First-principles data

Eu3GaO6 [Cmc21] by r2SCAN shifted to the HSE06 gap -> refractive index at long wavelengths 2.02, electronic permittivity 4.10, refractive index at 589 nm 2.11, birefringence at long wavelengths 0.054, birefringence at 589 nm 0.069, Abbe number 12
NaNd(SeO4)2 [I-4m2] by r2SCAN shifted to the HSE06 gap -> refractive index at long wavelengths 1.72, electronic permittivity 2.97, refractive index at 589 nm 1.74, birefringence at long wavelengths 0.079, birefringence at 589 nm 0.082, Abbe number 54
SnTiO$_{4}$ [Cmmm, orthorhombic] by r2SCAN shifted to the HSE06 gap -> refractive index at long wavelengths 2.16, electronic permittivity 4.67, refractive index at 589 nm 2.23, birefringence at long wavelengths 0.192, birefringence at 589 nm 0.209, Abbe number 23
NaTlFeBr5 [C2/c] by r2SCAN+U+rVV10 shifted to the HSE06 gap -> refractive index at long wavelengths 1.95, electronic permittivity 3.79, refractive index at 589 nm 2.12, birefringence at long wavelengths 0.068, birefringence at 589 nm 0.110, onset of direct absorption at 1 per μm 2.52 eV
MnNiBa$_{2}$ClF$_{7}$ [P2$_{1}$/m, monoclinic] by r2SCAN+U shifted to the HSE06 gap -> refractive index at long wavelengths 1.60, electronic permittivity 2.56, refractive index at 589 nm 1.62, birefringence at long wavelengths 0.047, birefringence at 589 nm 0.052, Abbe number 58
AlRb$_{2}$CsAs$_{2}$ [Ibam, orthorhombic] by r2SCAN+rVV10 shifted to the HSE06 gap -> refractive index at long wavelengths 2.55, electronic permittivity 6.51, refractive index at 589 nm 2.91, birefringence at long wavelengths 0.186, birefringence at 589 nm 0.551, onset of direct absorption at 1 per μm 1.41 eV
zinc hexafluoroarsenate (Zn(AsF$_{6}$)$_{2}$) [P$\bar{1}$, triclinic] by r2SCAN+rVV10 shifted to the HSE06 gap -> refractive index at long wavelengths 1.47, electronic permittivity 2.18, refractive index at 589 nm 1.48, birefringence at long wavelengths 0.003, birefringence at 589 nm 0.003, Abbe number 88
SrBa$_{2}$SeO$_{6}$ [Fm$\bar{3}$m, cubic] by r2SCAN shifted to the HSE06 gap -> refractive index at long wavelengths 1.91, electronic permittivity 3.63, refractive index at 589 nm 1.93, Abbe number 48, onset of direct absorption at 1 per μm 5.37 eV, calculated onset above band gap 0.80 eV